Computed values

The (001) surface of K2Ag2GeS4 (Fddd) (15.5 Å film) was studied in DFT-r2SCAN, where its ionisation energy equals 5.06 eV. Within v2-sregTM, a (100) film of SrInAlTe4 (about 12 Å thick (on the ordered crystal's own axes)) is found to have an ionisation energy of 5.63 eV. tetragonal Ba3Ni2O6(101) (I4/mmm, tetragonal) (7.6 Å thin film) was studied in DFT-HSE06, where its ionisation energy equals 5.08 eV. The (010) surface of CaAl2O4 (P21/m) (5.7 Å film) was studied in DFT-HSE06, where its ionisation energy equals 6.37 eV.